First-principles data

DFT-PBEsol gives PbSn3Te2Se2 in Cmmm (remark: doubtful: the cell and its end members may not have kept one structure) a mixing energy relative to PbSn3Te4 and PbSn3Se4 in the Cmmm structure of 40.61 meV atom⁻¹.